Simulation summary

orthorhombic AlGaB2N4 (Amm2); GW (G0W0@PBE); theoretical band gap 4.40 eV
t-HfO2 (100), 3.6 Å thick layer; HSE06@PBE; theoretical band gap 5.65 eV; vs measured: bulk HfO2 (amorphous): band gap = 5.7 eV (electron energy loss spectroscopy)
orthorhombic YScAlN3 (Imm2); hybrid DFT (HSE06); theoretical band gap 1.58 eV
cubic perovskite CsMgF3; HSE06@PBE; theoretical band gap 9.15 eV
TiSi2, thin (100)-oriented layer, around 7 angstroms thick, outermost titanium swapped out for tantalum; WC; theoretical band gap 0.00 eV
4H-SiC; HSE06@PBE; theoretical band gap 3.20 eV; vs measured: band gap = 3.25 eV (4H, 300 K)
orthorhombic TiO2 (001) (Pnma), 18.0 Å thick layer; DFT (PBEsol); theoretical band gap 2.68 eV; vs measured: bulk TiO2 (phase not stated): band gap = 3.03 eV (0 K, direct)
tetragonal MgHg3Te4 (I-42m); DFT (PBE) (remark: doubtful: the gap is so narrow that the bands may be crossed or inverted); theoretical band gap 0.07 eV
GaAlAsSb (R3m), (11-20) surface, 6.2 Å film; DFT (PBE); theoretical band gap 0.00 eV
orthorhombic TaNbO5 (Pmc2_1); rSCAN; theoretical band gap 2.24 eV
rhombohedral RuNi (10-10) (R-3m), 4.5 Å thick layer; PW91; theoretical band gap 0.00 eV
cubic CdO (110) (F-43m), 3.6 Å thick layer; DFT (PBE); theoretical band gap 0.98 eV; vs measured: bulk CdO (Fm-3m): optical gap = 2.5 eV
cubic LiI (110) (Fm-3m), 4.3 Å thick layer; r²SCAN+D3(BJ); theoretical band gap 4.61 eV; vs measured: bulk LiI (NaCl structure, Fm-3m): band gap = 6.1 eV
cubic CsRbSnI6 (F-43m); hybrid DFT (HSE06); theoretical band gap 0.66 eV
w-BN (P63mc); mBJ; theoretical band gap 6.69 eV; vs measured: BN (hexagonal (h-BN), P63/mmc): band gap = 5.8 eV (reflection)
WIrO4 (P-421m); DFT (PBE); theoretical band gap 0.00 eV
berndtite (SnS2) (P-3m1), two-dimensional structure, 3L; PBEsol+D3; theoretical band gap 1.38 eV; vs measured: SnS2 (P-3m1): band gap = 2.27 eV (monolayer)
dhcp Co (P63/mmc); rSCAN; theoretical band gap 0.00 eV; vs measured: Co (A1, Fm-3m): band gap = 0 eV (metallic, no gap)
tetragonal HfCoNiSi2 (100) (I-4m2), 7.5 Å thick layer; vdW-DF-cx; theoretical band gap 0.00 eV
Mo3WS8, two-dimensional structure; GFN1-xTB (tight binding); theoretical band gap 1.46 eV
ZnGeS3, two-dimensional structure; DFT-LDA; theoretical band gap 0.00 eV
Bi2BrI2Cl3, two-dimensional structure; LDA (VWN); theoretical band gap 2.66 eV
Ga2Te2ClI (P2/m), sheet, 1 layer; PBE+D3(BJ); theoretical band gap 1.69 eV
tetragonal Tl2ZnGeSe4 (100) (I-42m), 11.9 Å thick layer; DFT (PBEsol); theoretical band gap 0.59 eV